Computed values

Compound	Space group	System	Method	Remark	Result	measured
rutile VO$_2$	-	(100) surface plane, 6.8 Å thick layer	LDA	-	surface energy 1.09 J/m²	-
In2Al2SbPAs2	Pm	-	LAK	-	directional harmonic mean hole mass ⟨1/m$_h$*⟩⁻¹ 0.360 m_0	-
Ag10 Cu2 Sb1 Sn3	Pm	neutral vacant Ag site (site 7 of 10), 32-atom supercell	r2SCAN	-	DOS within ~0.4 eV of E$_F$ 0.280 states/eV per atom	-
4H-SnS$_2$	-	two-dimensional (2D) nanosheet, 2-layer	PBE+D3	-	conduction band minimum below the vacuum level 5.27 eV	SnS2 (P-3m1): electron affinity = 4.16 eV (single crystal, 300 K, slight surface contamination, possible band bending, XPS and IPES)
In4 Ni1	Ccce	-	MACE-MPA-0 (machine-learned potential)	without LO-TO splitting	maximum zone-center phonon frequency (no LO-TO splitting) 171 cm^-1	-
Fe1 La1 Si1	P4/nmm	(100) surface plane, 12.1 Å thick layer	r2SCAN	doubtful	DOS within ~0.2 eV of E$_F$ 1.027 states/eV per atom	-
Al2 In1 P3	P3m1	neutral vacant P site (next to 3 Al and 1 In), biaxial ε$_∥$ = -2.4% in (0001) ({111} in cubic indices), 24 atoms/cell	r²SCAN+D3(BJ)-ATM	-	calculated highest occupied to lowest unoccupied eigenvalue gap 0.000 eV	-
Mo4 Ta1	I4/m	-	LDA	-	DOS within ~0.2 eV of E$_F$ 0.482 states/eV per atom	-
SnGe3AsS2Cl	Pm	-	rev-vdW-DF2	-	E$_{form}$ -0.31 eV atom⁻¹	-
Cu2 Mg1	Fd$\bar{3}$m	neutral Mg antisite on the Cu site, Cu-rich case, periodic cell with 24 atoms	SevenNet-l3i5 (machine-learned potential)	-	E$_f$ 0.63 eV	-
Mg1 O10 Sn4 Zn1	Amm2	substitutional N impurity at the O site (next to 3 Sn and 1 Zn), N doping level: 5%	revTPSS	-	net magnetic moment of the simulation cell (spin only) 1 μ_B; largest atomic spin magnetic moment 0.528 μ_B	-
W	-	(111) surface plane, 15.6 Å thick layer	RPBE	-	E$_{vac}$ − E$_F$ 4.01 eV	work function = 4.3 eV (single crystal, (111) face, thermionic emission)
Mg1 S1 Se1 Zn1	P3m1	(11$\bar{2}$0) surface plane, 4.0 Å thick layer	MACE-MPA-0+D3(BJ) (machine-learned potential)	-	surface energy 0.49 J/m²	-
BP	-	(110) film, about 10 Å thick	PBEsol	-	calculated minimum direct energy gap 1.447 eV	-
Bi1 Nb1 O8 Si2	I$\bar{4}$m2	substitutional P impurity at the O site (2-fold site), 1-in-24 replacement	PBE	-	net magnetic moment of the simulation cell (spin only) 1 μ_B; largest atomic spin magnetic moment 0.469 μ_B	-
Ga1 In1 Se2	P$\bar{6}$m2	neutral vacant Se site (next to 3 Ga), 32-atom cell, chemical potentials of the pure elements	LDA	doubtful: it includes the strain energy of another functional's geometry	E$_f$ 3.20 eV	-
Sr2ZrTiO6	I4/m	-	B3LYP	-	calculated band gap 4.59 eV	-
Ga1 P1	-	-	HSE06@PBE	-	calculated minimum direct energy gap 2.804 eV	smallest direct gap = 2.78 eV (298 K, at zone centre)
Ge1 Sb2 Te4	R$\bar{3}$m	substitutional Cd impurity at the Sb site, 1-in-8 replacement	PBEsol	-	DOS within ~0.4 eV of E$_F$ 0.425 states/eV per atom	-
phenacite-type Ge$_3$N$_4$	-	(0001) surface plane, 4.7 Å thick layer	PBEsol	-	conduction band minimum below the vacuum level 5.84 eV	-
Al1 S2 Tl1	P6$_3$/mmc	-	B3LYP	-	calculated largest gap near E$_F$ 1.124 eV; calculated highest occupied to lowest unoccupied eigenvalue gap 1.124 eV	-
Ge3 N8 Si3	R$\bar{3}$m	-	MACE-MPA-0 (machine-learned potential)	-	VRH shear modulus G 205.7 GPa; Young's modulus (Voigt–Reuss–Hill average) 483.0 GPa; frequency of the highest optical mode at Γ in the computed cell 884.7 cm^-1; formation energy referenced to the Fd$\bar{3}$m phases of Si$_3$N$_4$ and Ge$_3$N$_4$ -30.16 meV per atom; ν (Hill average) 0.174; Vickers hardness (empirical model) 31.06 GPa	-
La1 O6 P1 Pb2	Fm$\bar{3}$m	-	PBEsol	-	mass per unit volume 8.572 g/cm3; mean NN distance 2.011 Å; cell length a 8.078 Å; average distance between Pb and its 12 nearest neighbours 2.872 Å	-
Al2 Ga4 N5 P1	P3m1	neutral vacant Ga site (site 3 of 4), 36-atom cell, chemical potentials of the pure elements	rev-vdW-DF2	doubtful: it includes the strain energy of another functional's geometry	E$_f$ -0.66 eV	-